Simulation summary

Q: What does DFT-PBEsol give for Hg substituting for Al in VNi2Al (Fm-3m) (1 in 8)?
A: The substitution energy is 1.6 eV.

Task: estimate the DFT-PBEsol result for a neutral N interstitial in Cr8Rh (I4/mmm) (27-atom cell).
Answer: density of states within about 0.4 eV of the Fermi level 1.056 states/eV per atom

Task: estimate the DFT-r2SCAN result for the neutral O vacancy (site 1 of 4) in CoP2O7 (C2) (simulation box of 30 atoms).
Answer: largest spin moment on one atom 3.276 μB

Q: What does DFT-PBEsol give for the barium copper oxide BaCuO4 (P-1) (remark: doubtful)?
A: The hole mass (harmonic mean over directions) is 2.696 m_e.

Task: estimate the DFT-HSE06 result for neutral interstitial B in Sr-Ir-Cu-Ga compound Sr2Ir3CuGa4 (P-4m2) (simulation box of 30 atoms).
Answer: density of states within about 0.4 eV of the Fermi level 0.368 states/eV per atom

Task: estimate the DFT-r2SCAN result for the neutral Al vacancy (site 3 of 4) in Zr-Cu-Al compound ZrCu4Al8 (Immm) (pure-element reservoirs, 26-atom supercell).
Answer: formation energy 0.3 eV

Q: What does r2SCAN+SOC give for Ag substituting for Sr in SrGa2Te4 (Cccm) (1 in 4) (remark: doubtful: it includes the strain energy of another functional's geometry)?
A: The substitution energy is 4.9 eV.

Q: What does OFR2 give for the (110) face of lanthanum platinum germanide LaPtGe3 (P2/m) (12.0 Å thick layer)?
A: The density of states within about 0.2 eV of the Fermi level is 0.382 states/eV per atom.